Calculated properties

Task: estimate the r²SCAN result for a Ga atom (with a share of the trapped electrons; neighbours O at 1.87 and 1.92 Å; H at 1.69 Å; nearest metal Ga at 2.47 Å; 1.69 Å from the defect) at an O vacancy with one H 2.8 Å away (charge -1; as H on metal; the missing O was bonded to 3 Ga; the metals nearest to the vacant site are Ga at 1.5 Å, Ga at 1.7 Å, Ga at 2.2 Å, Ga at 3.2 Å and Ga at 3.3 Å) in amorphous In-Ga oxide (In:Ga = 1:5) (remark: such values missed their lab check; a learned potential made the glass; metals trap two of the electrons, and in HSE06 such forms are almost never as stable as charge +1).
Answer: quadrupole coupling C_Q of ⁷¹Ga -20.8 MHz and field-gradient asymmetry η 0.76

Q: What does LAK on r²SCAN geometries give for a Ga atom (bonded to 5 O; 3.78 Å from the defect) at an O vacancy holding one H (charge +1; as H on metal; the missing O was bonded to 3 Ga; nearest metals Ga at 1.9 Å, Ga at 1.9 Å, Ga at 2.2 Å, Ga at 3.2 Å and Ga at 3.4 Å) in amorphous Ga2O3 (a-Ga2O3) (remark: such values missed their lab check; a learned potential made the glass)?
A: The quadrupole coupling C_Q of ⁷¹Ga is -10.9 MHz.

Q: What does LAK on r²SCAN geometries give for a Ga atom (bonded to 5 O at 1.86 to 2.06 Å) in amorphous Ga-Zn-O with Ga:Zn = 5:1 (defect-free, quenched sample 5) (remark: such values missed their lab check; a learned potential made the glass)?
A: The quadrupole coupling C_Q of ⁷¹Ga is -8.2 MHz.

Q: What does LAK on r²SCAN geometries give for a Ga atom (bonded to 5 O; 3.65 Å from the defect) at an O vacancy (charge 0; the missing O was bonded to 3 Ga; nearest metals Ga at 1.5 Å, Ga at 1.7 Å, Ga at 2.5 Å, Ga at 3.3 Å and Ga at 3.5 Å) in amorphous In-Ga-Zn oxide (In:Ga:Zn = 1:4:1) (remark: such values missed their lab check; a learned potential made the glass)?
A: The quadrupole coupling C_Q of ⁷¹Ga is -15.7 MHz.

Task: estimate the r²SCAN result for a Ga atom (bonded to 5 O; 2.95 Å from the defect) at an O vacancy with one H 3.4 Å away (charge +1; as H on metal; the missing O was bonded to 1 In and 3 Ga; the metals nearest to the vacant site are Ga at 1.8 Å, Ga at 2.0 Å, Ga at 2.2 Å, In at 2.7 Å and Ga at 3.3 Å) in amorphous In-Ga-O with In:Ga = 1:2 (remark: such values missed their lab check; a learned potential made the glass).
Answer: quadrupole coupling C_Q of ⁷¹Ga 11.2 MHz and field-gradient asymmetry η 0.46